Simulation summary

| Formula | Space group | Case | Method | Remark | Result |
|---|---|---|---|---|---|
| NiSi | Pnma | self-supporting film (orientation (001), thickness 0.56 nm), [010] transport at 300 K, 8 atomic layers, two Si-terminated surfaces with an as-cut outer Si–Ni interlayer distance of 0.59 Å | RPBE on rescaled r²SCAN geometries | not checked against measurements; a slightly lower magnetic state may exist | ballistic conductance per unit width G/W 6.56 G₀/nm; conductance per unit cross-section in the ballistic limit 0.898 ×10¹⁵ S/m²; ballistic conductance per unit area normalised by its bulk value 1.60; conductivity ratio σ/σ_bulk assuming equal, constant relaxation times 1.40 |
| thermal-mode ALD of MoSi2, step 1 Mo(CO)6, step 2 SiH3CH3, on the Si-terminated tetragonal MoSi2(112) growth surface | - | doses: 10 Pa for 2 s then 100 Pa for 10 s, with 5 s purges | a mean-field microkinetic model on RPBE//rev-vdW-DF2 (worse than guessing on published processes) | this model missed its lab check; the model has no sink for the precursor's carbon, so any that stays limits growth; saturation is unsure, as dense layers rebuild the surface; no growth of MoSi2; that may be false, as this functional puts deposition too far uphill | net Mo atom uptake per ALD cycle at 100 °C 0.00 atoms/nm²; net Si atom uptake per ALD cycle at 100 °C 0.00 atoms/nm²; net Mo atom uptake per ALD cycle at 200 °C 0.00 atoms/nm²; net Si atom uptake per ALD cycle at 200 °C 0.00 atoms/nm² |
| neutral Pd atom interacting with a neutral Os atom in vacuum | - | lowest-energy electronic solution found, classical scattering integral over the repulsive part of the pair potential, Os impact on Pd at rest, energy as E_lab | scalar-relativistic r²SCAN | not checked against measurements | nuclear stopping cross section at 279 eV 637 eV Å²; nuclear stopping cross section at 836 eV 1290 eV Å²; nuclear stopping cross section at 2788 eV 2570 eV Å²; nuclear stopping cross section at 8363 eV 4390 eV Å² |
| B1 MgO | - | Cr_Mg center, defect density 1e20 cm-3, +1 charge state, 3 unpaired spins, electron-phonon scattering not included | PBEsol (partly with r²SCAN force constants) + T-matrix and Boltzmann transport | the same calculation in r2SCAN missed its lab check on dopants that give free carriers; the defect's scattering is probably a little low; leaves out scattering by the defect's spin or reorientation | κ_ph at 300 K for a 20 nm phonon-boundary scattering length 18.5 W/m·K; κ_ph at 300 K for a 100 nm phonon-boundary scattering length 29.9 W/m·K; κ_ph at 300 K for a 1000 nm phonon-boundary scattering length 40.2 W/m·K |